First-principles data

PbSi7C8 (space group P3m1), +1.5% uniaxial strain along [0001] | GFN1-xTB (tight binding) | energy difference ΔE with respect to the unstrained lattice: 3.164 meV/atom | uniaxial stress σ (positive in tension): 5.642 GPa